DFT results

Within r²SCAN+rVV10 with HSE06 band edges, an AgInO2(01-12)/CdSiAs2(110) stack is found to have a ΔEv (AgInO2 relative to CdSiAs2) of -1.28 eV and a ΔEc (AgInO2 relative to CdSiAs2) of -1.12 eV. Within r²SCAN+rVV10, Cs2Se3(110)/CaGeN2(100) is found to have a work of separation (WoS) of 0.68 J m-2, a closest atomic contact across the interface of 1.84 Å and an interfacial dipole of -0.88 eV.